r2SCAN predicts that trigonal Ir2ScNa3O9 (P-3m1) has a maximum magnetic moment on an individual atom of 0.84 Bohr magnetons and a μ0M of 0.00 T.
r2SCAN+D4 predicts that monoclinic PtBrCl (Cm) has a ΔHf of -0.38 eV/atom.
HSE06 gives Cd3SeI4 (P1) a net magnetization of 0.00 μB per atom.
PBE predicts that monoclinic double perovskite MnCoGd2O6 has a ΔHf of -2.43 eV/atom.